DFT results

(100) HfTiN surface (Pmn21, no. 31), 9.4 Å film / DFT (PBEsol) / avg. NN distance r_NN 2.059 angstrom / film thickness (nucleus to nucleus) 7.702 angstrom / minimum interatomic distance 1.926 angstrom